TiNi2In2 (P-3m1) by r2SCAN => transport spin polarisation P$_t$ (negative for minority spin) 0.00 %, ω$_p$,min over all directions 1.78 eV, intraband plasma frequency maximised over crystal directions 3.15 eV, resistivity–mean free path product 35.0 10⁻¹⁶ Ω m², best-axis ρλ product 21.1 10⁻¹⁶ Ω m², resistivity × electron MFP, worst axis 52.5 10⁻¹⁶ Ω m²
Be$_2$PdRh (Fm$\bar{3}$m), (110)-oriented surface by PBEsol => work function φ 4.95 eV
Mo$_7$V (P4/mmm) by phonons alone in r2SCAN, at 300 K => electron mean free path at room temperature 13.6 nm, intrinsic (phonon-limited) resistivity ρ$_e$-ph at room temperature (r²SCAN plus SOC correction, if any) 6.43 μΩ-cm
Gd$_3$Ge$_4$NdO$_{14}$ (R$\bar{3}$m) by HSE06, on the structure from r2SCAN, of the electrons alone, at long wavelengths => birefringence 0.004, refractive index 2.020
SrLa2Si2S2 (R-3m) by PBEsol => bulk elastic modulus 74 GPa
B$_4$ScTa (Immm), spin-orbit: if heavy by Ziman's formula (on r2SCAN's electron-phonon coupling, with PBEsol's spin-orbit correction) => relative increase in electron-phonon resistivity with temperature at room temperature in r²SCAN (spin-orbit correction included, if any) 0.500 % per K
Cu$_2$S$_2$Sr (P$\bar{3}$m1), (01$\bar{1}$2)-oriented surface by r2SCAN => surface formation energy 0.41 J m⁻²
Au$_3$Co$_2$FeO$_6$ (C2/m) by r2SCAN+U => G-modulus 65 GPa, elastic modulus 174 GPa